Calculated properties

trigonal ZrHfAlC (P3̄m1); PBEsol; volume per atom: 17 A^3/atom
Fr2CsCuF6 (Fm-3m), on the lattice of Fr2CsAgF6; r2SCAN; calculated bandgap: 2.1 eV
cubic RhIn₂ (Fm3̄m); PET-OMAD-S (machine-learned potential); volume per atom: 21 A^3/atom
monoclinic AgAu₂ (C2/m); r2SCAN; frequency of the lowest Γ-point optical mode (negative values denote imaginary frequencies): 66.91 cm⁻¹
Pt2CdGa (P4/mmm); PET-OMat-S (machine-learned potential); frequency of the lowest Γ-point optical mode (negative values denote imaginary frequencies): 56.26 cm⁻¹
L12 MnPt3 (Pm-3m), +1% biaxial strain in the (111) plane; PBEsol; frequency of the lowest Γ-point optical mode (negative values denote imaginary frequencies): 119.4 cm⁻¹
trigonal BaGaPO (P3m1); MACE-MPA-0 (machine-learned potential); frequency of the lowest Γ-point optical mode (negative values denote imaginary frequencies): 86.52 cm⁻¹
orthorhombic Ga₃InNAs₃ (Amm2); r2SCAN (remark: without LO-TO splitting); top zone-centre optical mode: 452 cm⁻¹
monoclinic Y₄Te₃S₄ (C2/m); r2SCAN; volume per atom: 28 A^3/atom
rhombohedral VMoF₆ (R3̄), under uniaxial strain of +2.25% in the [112̄0] direction, other dimensions fixed; MACE-MPA-0 (machine-learned potential) (remark: without LO-TO splitting); top zone-centre optical mode: 533 cm⁻¹
Pb3Ge5 (Amm2), +2.25% biaxial strain in the (010) plane; HSEsol+SOC; volume per atom: 29 A^3/atom
orthorhombic VRh (Cmmm), under uniaxial strain of +0.8% in the [001] direction; HSE06; calculated bandgap: 0.0 eV
TiCu2Ir (Fm-3m); PBEsol; formation energy from the elements: -0.1 eV/atom
hexagonal MgNi₂Cu₃ (P6/mmm); EAM (force field); C44: 40.81 GPa; Poisson's ratio (Hill): 0.346; polycrystalline longitudinal sound velocity: 5.550 km/s; transverse sound velocity vt of the polycrystalline aggregate: 2.691 km/s; θD^el: 368.7 K
rhombohedral CdZn₃Se₄ (R3m), (112̄0) in-plane biaxial strain of -2.4%; Stillinger-Weber (force field); frequency of the lowest Γ-point optical mode (negative values denote imaginary frequencies): 49.42 cm⁻¹
rhombohedral LiSnAs (R3̄m); r2SCAN; cell length a: 4.213 Å; c-axis lattice parameter: 26.06 Å; mass per unit volume: 4.988 g/cm^3; average nearest-neighbor distance ⟨dNN⟩: 2.680 Å